Calculated properties

Task: estimate the LDA result for ordered W0.5Mo0.5Te2 (space group P-6m2, No. 187).
Answer: electron effective mass 0.46 mₑ